## 2H-MoTe₂ (P63/mmc) with 6.25% of the Te atoms replaced by N (1.6×10²¹ cm⁻³), neutral dopants periodically arranged in the layered bulk, cell fixed to the undoped r2SCAN+rVV10 one, spin-orbit interaction omitted
HSE06 on r²SCAN+rVV10 geometries results
remark: not checked against measurements
energy of the K conduction-band valley above the conduction-band minimum (undoped host): 0.175 eV
depth of the K hole valley below the top of the valence band in the undoped host: 0.054 eV